DFT results

1. IrV$_{15}$B$_{16}$ (No. 25): DFT-r2SCAN average volume per atom 9.0 Å3/atom
2. dibismuth trimolybdenum dodecaoxide (No. 60): derived from HSE06, and from the study of self-trapping (r²SCAN, with the carrier's self-interaction removed), with any spin-orbit correction theoretical electron polaron level relative to the valence band maximum, with any spin-orbit correction to E$_{g}$ 1.58 eV
3. Cu$_{3}$KO$_{4}$ (No. 123): r²SCAN+U+rVV10 ferromagnetic stabilization energy relative to the lowest competing magnetic order -192.5 meV per magnetic atom
4. ThHfSi2O8 (C2/c): DFT-r2SCAN average volume per atom 12.1 Å3/atom
5. Co5Ni (P-62m), dilute Cu solute: DFT-r2SCAN dilute heat of solution of Cu 0.34 eV, solution enthalpy ΔH$_{sol}$ of Cu at the solid solubility limit 0.34 eV, relaxation volume of the Cu solute 1.1 Å3, excess of the dissolution enthalpy at saturation over its element-referenced value 0.00 eV
6. CuBi$_{2}$CsSe$_{4}$ (No. 36), (130)-oriented surface: r²SCAN+rVV10 ionization energy 4.31 eV
7. RhKGeSeS$_{3}$ (No. 148): DFT-r2SCAN crystal density 3.50 g/cm3, energy above the lowest-energy combination of other phases 29 meV/atom, cohesive energy 3.83 eV atom⁻¹
8. AlOs$_{3}$Sc$_{2}$ (No. 194), (10-11)-oriented surface: DFT-r2SCAN vacuum work function 3.55 eV